{"compound": "ZrZn2In", "space_group": "P4/mmm", "method": "linear response in r2SCAN", "total EPC strength": 0.26}
{"compound": "La3Ni2In7", "space_group": "Cmmm", "method": "linear response in r2SCAN", "total EPC strength": 0.62}